Calculated properties

PBE run on hcp magnesium [No. 194], +1.5% biaxial (0001) strain at constant perpendicular cell length finished: resistivity times mean free path, ρλ (in the basal plane) = 9.806 10⁻¹⁶ Ω m², resistivity times mean free path, ρλ (along c) = 8.992 10⁻¹⁶ Ω m², energy relative to the unstrained cell = 2.644 meV/atom, mean in-plane stress, positive in tension = 1.243 GPa
r2SCAN run on trigonal AsCHfZr [No. 156] finished: resistivity times mean free path, ρλ (in the basal plane) = 11.89 10⁻¹⁶ Ω m², resistivity times mean free path, ρλ (along c) = 33.25 10⁻¹⁶ Ω m²
PBEsol run on hexagonal ordered W0.5Mo0.5N [No. 187] finished: resistivity times mean free path, ρλ (in the basal plane) = 5.969 10⁻¹⁶ Ω m², resistivity times mean free path, ρλ (along c) = 4.701 10⁻¹⁶ Ω m²
r2SCAN run on AlB2-type YB2 [P6/mmm], at 3 GPa finished: resistivity times mean free path, ρλ (in the basal plane) = 10.98 10⁻¹⁶ Ω m², resistivity times mean free path, ρλ (along c) = 14.93 10⁻¹⁶ Ω m²
r2SCAN run on hexagonal magnesium diboride finished: resistivity times mean free path, ρλ (in the basal plane) = 8.610 10⁻¹⁶ Ω m², resistivity times mean free path, ρλ (along c) = 10.93 10⁻¹⁶ Ω m²
r2SCAN run on tetragonal Al2IrTi [No. 119] finished: resistivity times mean free path, ρλ (in the basal plane) = 24.12 10⁻¹⁶ Ω m², resistivity times mean free path, ρλ (along c) = 7.090 10⁻¹⁶ Ω m²
PBE run on tetragonal MoNbTa [No. 107] finished: resistivity times mean free path, ρλ (in the basal plane) = 5.810 10⁻¹⁶ Ω m², resistivity times mean free path, ρλ (along c) = 9.972 10⁻¹⁶ Ω m²
r2SCAN run on rhombohedral CHfTi [No. 160] finished: resistivity times mean free path, ρλ (in the basal plane) = 10.92 10⁻¹⁶ Ω m², resistivity times mean free path, ρλ (along c) = 18.06 10⁻¹⁶ Ω m²
r2SCAN run on B2 AuZn, +1% uniaxial strain parallel to [111] finished: resistivity times mean free path, ρλ (in the basal plane) = 8.190 10⁻¹⁶ Ω m², resistivity times mean free path, ρλ (along c) = 8.039 10⁻¹⁶ Ω m²
r2SCAN run on Ca2N [R-3m] finished: resistivity times mean free path, ρλ (in the basal plane) = 22.40 10⁻¹⁶ Ω m², resistivity times mean free path, ρλ (along c) = 330.1 10⁻¹⁶ Ω m²
r2SCAN run on TiRhCuAl [P4mm] finished: resistivity times mean free path, ρλ (in the basal plane) = 10.37 10⁻¹⁶ Ω m², resistivity times mean free path, ρλ (along c) = 13.14 10⁻¹⁶ Ω m²
PBEsol run on NiAs-type PtSn [No. 194], ε_biax = -2.4% in the (0001) plane finished: resistivity times mean free path, ρλ (in the basal plane) = 8.560 10⁻¹⁶ Ω m², resistivity times mean free path, ρλ (along c) = 15.72 10⁻¹⁶ Ω m², energy relative to the unstrained cell = 20.30 meV/atom, mean in-plane stress, positive in tension = -6.903 GPa
r2SCAN run on trigonal BMoSiW [No. 156] finished: resistivity times mean free path, ρλ (in the basal plane) = 10.51 10⁻¹⁶ Ω m², resistivity times mean free path, ρλ (along c) = 7.973 10⁻¹⁶ Ω m²
r2SCAN run on AlB2-type ScB2 [P6/mmm] finished: resistivity times mean free path, ρλ (in the basal plane) = 9.986 10⁻¹⁶ Ω m², resistivity times mean free path, ρλ (along c) = 12.19 10⁻¹⁶ Ω m²
revTPSS run on tetragonal Al2IrPt [No. 123] finished: resistivity times mean free path, ρλ (in the basal plane) = 17.88 10⁻¹⁶ Ω m², resistivity times mean free path, ρλ (along c) = 8.042 10⁻¹⁶ Ω m²
r2SCAN run on B2 cobalt aluminide [No. 221], ε_biax = -1.5% in the (001) plane finished: resistivity times mean free path, ρλ (in the basal plane) = 21.44 10⁻¹⁶ Ω m², resistivity times mean free path, ρλ (along c) = 15.31 10⁻¹⁶ Ω m², energy relative to the unstrained cell = 6.268 meV/atom, mean in-plane stress, positive in tension = -5.620 GPa